Calculated properties

Formula	Space group	Case	Theory	Surface formation energy [J/m²]
CaY₂S₄	P2/m, #10	(001) slab	r2SCAN+rVV10	0.70